First-principles data

crystal  case  theory  remark  highest occupied eigenvalue with the wurtzite film's set to zero (anion alignment) [eV]  ΔE_c (conduction-band edge minus that of the wurtzite film, anion-referenced) [eV]
layered hexagonal (held flat) AlN with Mg on 16.7% of the cation sites and Ti on 16.7% of the cation sites  clamped to the wurtzite phase's (0001) plane at +2% biaxial strain, one quasi-random Al32Mg8Ti8N48 cell  HSE06 on r²SCAN+rVV10 geometries  not checked against measurements  0.68  -0.56
(Mg, Si) co-doped layered hexagonal GaN with 16.7% Mg and 16.7% Si on the cation sites, layers held flat  epitaxially strained to the (0001) plane of the wurtzite phase at -2% biaxial strain, single Ga32Mg8Si8N48 SQS  HSE06 on r²SCAN+rVV10 geometries  not checked against measurements  0.00  -0.21